Formula, System, Functional, Remark, Morse-corrected vibrational frequency [1/cm]
OH-terminated α-cristobalite SiO2(101) with 4.9 single Si-OH groups per nm², "band of the O-H stretch of hydrogen-bonded OH bonded to Hf and Si (one mode per cell) at the reacting site after the step Hf-O-H* + InMe3 → Hf-O-InMe2* + CH4 (earlier: HfCl4 binds at O-H and loses Cl as HCl, then H2O replaces the grafted group's Cl with OH, releasing HCl (three times)), slab model with a cell area of 1.6 nm²", r²SCAN+rVV10, such values missed their lab check in r2SCAN+rVV10; the product may have lower forms; rough for a hydrogen-bonded group, 3418